1. orthorhombic Ni2O8V2Zn in Cmce, orthorhombic: MACE-MPA-0 (machine-learned potential) aggregate shear-wave velocity V_S 3.471 km/s, θ_D^el 512.0 K
2. orthorhombic AuNi5Pd2 in Cmmm, orthorhombic: EAM (force field) aggregate shear-wave velocity V_S 1.990 km/s, θ_D^el 284.6 K
3. orthorhombic FH2Na3 in Immm, orthorhombic: PBEsol aggregate shear-wave velocity V_S 3.497 km/s, θ_D^el 485.9 K
4. rhombohedral PdPt2Te6 in R-3, rhombohedral: PET-OMAD-S (machine-learned potential) aggregate shear-wave velocity V_S 1.776 km/s, θ_D^el 205.2 K
5. YAlN2 in P2/m: PBEsol aggregate shear-wave velocity V_S 4.661 km/s, θ_D^el 681.4 K
6. triclinic ordered BaGaAlSe2.5S1.5 in P1, triclinic: PET-OMat-S (machine-learned potential) aggregate shear-wave velocity V_S 1.916 km/s, θ_D^el 206.7 K
7. Cu2CdSnTeS3 in Cm: PET-OMat-S (machine-learned potential) aggregate shear-wave velocity V_S 2.072 km/s, θ_D^el 240.4 K
8. monoclinic AgB2CuO4 in C2, monoclinic: MACE-MPA-0+D3(BJ) (machine-learned potential) aggregate shear-wave velocity V_S 2.301 km/s, θ_D^el 338.1 K
9. triclinic AuPdPt2Sr8 in P-1, triclinic: MACE-MPA-0 (machine-learned potential) aggregate shear-wave velocity V_S 1.276 km/s, θ_D^el 123.0 K
10. monoclinic Cd4Hg2S3SeTe2 in Cm, monoclinic: PBEsol aggregate shear-wave velocity V_S 1.526 km/s, θ_D^el 167.8 K
11. CsRb3H4Se4 in P1: MACE-MPA-0 (machine-learned potential) (remark: doubtful: it relaxed to a cell whose proportions differ from the given one's by over 8%) aggregate shear-wave velocity V_S 1.279 km/s, θ_D^el 136.6 K
12. monoclinic ordered CaAuAs0.5P0.5 in C2/m, monoclinic: PBEsol aggregate shear-wave velocity V_S 2.213 km/s, θ_D^el 266.1 K
13. orthorhombic ordered Zn0.5Hg0.5S0.25Se0.5Te0.25 in Pmm2, orthorhombic: Stillinger-Weber (force field) aggregate shear-wave velocity V_S 1.900 km/s, θ_D^el 214.4 K
14. tetragonal LiNaO4SiSr in I-4, tetragonal: LDA aggregate shear-wave velocity V_S 3.662 km/s, θ_D^el 539.5 K
15. Ca4BiTeSBr in I-4m2: BEEF-vdW aggregate shear-wave velocity V_S 2.342 km/s, θ_D^el 246.0 K
16. monoclinic I2O6RbTl in Pm, monoclinic: PBEsol aggregate shear-wave velocity V_S 1.659 km/s, θ_D^el 210.1 K
17. monoclinic ordered Mg0.25Cd0.5Zn0.25S0.25Se0.75 in Pm, monoclinic: PBEsol aggregate shear-wave velocity V_S 1.937 km/s, θ_D^el 221.1 K
18. Mg2Ag2Ga2SeS5 in P1: PBEsol aggregate shear-wave velocity V_S 2.106 km/s, θ_D^el 251.9 K
19. orthorhombic ordered In0.8Al0.2N in Imm2, orthorhombic: PET-MAD-S 1.6 (machine-learned potential) aggregate shear-wave velocity V_S 3.204 km/s, θ_D^el 438.2 K
20. Mg4Ag5PdSn2 in Cm: PBEsol aggregate shear-wave velocity V_S 1.798 km/s, θ_D^el 230.0 K
21. orthorhombic HfO8Si2Sn in Cmm2, orthorhombic: HSE06 aggregate shear-wave velocity V_S 4.622 km/s, θ_D^el 711.8 K
22. monoclinic calcium gallate in P21, monoclinic: PBEsol aggregate shear-wave velocity V_S 2.893 km/s, θ_D^el 400.5 K
23. orthorhombic GaO4ScZn in Imma, orthorhombic: PBEsol aggregate shear-wave velocity V_S 3.740 km/s, θ_D^el 559.1 K
24. trigonal Al3Cu3S5Se in P31m, trigonal: SevenNet-0 (machine-learned potential) aggregate shear-wave velocity V_S 2.510 km/s, θ_D^el 312.6 K